Simulation summary

Q: What does HSE06 hybrid DFT give for CdCoSc₃ in P6₃/mmc, no. 194?
A: The density of states within about 0.2 eV of the Fermi energy is 0.723 states/eV per atom.

Q: What does PBEsol+SOC give for Te₃Ti₂ in R-3, no. 148?
A: The density of states within about 0.2 eV of the Fermi energy is 0.681 states/eV per atom.